Within r2SCAN meta-GGA, Sn₂GeS₃ (space group C2/c) is found to have a formation energy of -0.30 eV atom⁻¹.

Within PBEsol+DMFT, Mn₂Se₃ (space group R3̄c) is found to have a largest long-lived d-shell local moment in the paramagnetic state of 3.831 Bohr magnetons and a largest instantaneous d-shell magnetic moment of 3.998 Bohr magnetons.